Computed values

1. La2IrInC in P4/mmm: r2SCAN field gradient Vzz (Ir) -69.1 ×10²¹ V/m², field gradient's asymmetry (Ir) 0.00